Calculated properties

NbLi$_{5}$O$_{5}$ (C2/m), (010) surface plane by DFT (r2SCAN) → ionization energy 5.7 eV